Computed values

HSE06 run on diamond-cubic Ge [Fd-3m], N on Ge's site next to interstitial O, at the measured lattice, charge 0, spin 1/2, about C1 symmetry, nucleus: Ge with 4 Ge at 2.45 Å, 4.03 Å from the atom with the most spin, the lower in isotropic coupling's size of 2 such (remark: rough, as it's sensitive to the k-mesh; the isotropic part lacks core polarization) finished: principal ⁷³Ge hyperfine value (smallest in size) = -9.87 MHz, principal ⁷³Ge hyperfine value (middle in size) = -10.3 MHz, principal ⁷³Ge hyperfine value (largest in size) = -16.4 MHz
HSE06 run on zinc-blende SiGe [F-43m], Ag on Si's site, an ordered alloy, charge -1, spin 1, about C3v symmetry, nucleus: Ge with 4 Si at 2.39 to 2.40 Å, 6.12 Å from the atom with the most spin, mean of 3 alike (remark: the ground state is unsure; the isotropic part lacks core polarization) finished: principal ⁷³Ge hyperfine value (smallest in size) = -2.56 MHz, principal ⁷³Ge hyperfine value (middle in size) = -2.64 MHz, principal ⁷³Ge hyperfine value (largest in size) = -4.55 MHz